Simulation summary

compound & space group & case & method & result & measured \\
\hline
delafossite CuO$_{2}$Sc & R$\bar{3}$m, #166 & +1.5% (11$\bar{2}$0) biaxial strain, out-of-plane dimension fixed & rigid-ion Morse (force field) & softest optical mode frequency at q = 0 (negative if unstable) 42.94 cm^-1 & - \\
TaW$_{3}$ & Immm, #71 & - & PET-OMAD-S (machine-learned potential) & softest optical mode frequency at q = 0 (negative if unstable) 137.1 cm^-1 & - \\
O$_{4}$Pb$_{3}$ & Pbam, #55 & under biaxial strain of +0.75% in the (100) plane & DFT (PBEsol) & softest optical mode frequency at q = 0 (negative if unstable) 30.01 cm^-1; direction-averaged optical dielectric constant 6.854; orientationally averaged refractive index in the long-wavelength limit 2.618 & unstrained O4Pb3 (minium): refractive index = 2.42 (at 589 nm, single value) \\
AgCuIn$_{2}$Se$_{4}$ & I$\bar{4}$, #82 & under +4.5% shear between [001] and [100] & DFT (r2SCAN) & softest optical mode frequency at q = 0 (negative if unstable) 38.86 cm^-1 & - \\
Cs$_{2}$MgS$_{4}$Si & I$\bar{4}$2m, #121 & - & DFT (PBEsol) & softest optical mode frequency at q = 0 (negative if unstable) 34.60 cm^-1; direction-averaged optical dielectric constant 4.232; orientationally averaged refractive index in the long-wavelength limit 2.057; extraordinary minus ordinary refractive index 0.101 & - \\
LaPd$_{2}$Si & R$\bar{3}$m, #166 & fixed LaPd$_{2}$Ga cell & optB88-vdW & softest optical mode frequency at q = 0 (negative if unstable) 83.05 cm^-1 & - \\
AlB2-type MgB2 & P6/mmm & +4.5% shear strain between [1-100] and [11-20] & DFT (LDA) & softest optical mode frequency at q = 0 (negative if unstable) 330.1 cm^-1 & - \\
Mg2HfZr7Zn2 & I4mm & +3% uniaxial strain along [001] & MACE-MPA-0 (machine-learned potential) & softest optical mode frequency at q = 0 (negative if unstable) 63.92 cm^-1 & - \\
InZn$_{3}$ & I4/mmm, #139 & fixed Pd$_{3}$In cell & MACE-MPA-0 (machine-learned potential) & softest optical mode frequency at q = 0 (negative if unstable) 40.87 cm^-1 & - \\
SrCa3Ge4 & Cm & -1% uniaxial strain along [100] & PET-OMAD-S (machine-learned potential) & softest optical mode frequency at q = 0 (negative if unstable) 82.77 cm^-1 & - \\
Ba3SnN & Pm-3m & - & vdW-DF2 & softest optical mode frequency at q = 0 (negative if unstable) 36.93 cm^-1 & - \\
Si2CSn & Fmm2 & +3% biaxial strain in the (010) plane, other dimensions held & PET-OMAD-S (machine-learned potential) & softest optical mode frequency at q = 0 (negative if unstable) 144.0 cm^-1 & - \\
C3Si & Pmma & - & DFT (r2SCAN) & softest optical mode frequency at q = 0 (negative if unstable) 265.0 cm^-1 & - \\
AsCl$_{4}$FFr$_{2}$O & I4mm, #107 & -1.6% strain applied along the [001] axis & PET-MAD-S 1.6 (machine-learned potential) & softest optical mode frequency at q = 0 (negative if unstable) -57.15 cm^-1 & - \\
hexagonal PtSn & - & under biaxial strain of +1.6% in the (11$\bar{2}$0) plane & DFT (r2SCAN) & softest optical mode frequency at q = 0 (negative if unstable) 70.79 cm^-1 & - \\
RuIrGeSi & P4mm & - & PET-OMat-S (machine-learned potential) & softest optical mode frequency at q = 0 (negative if unstable) 49.47 cm^-1 & - \\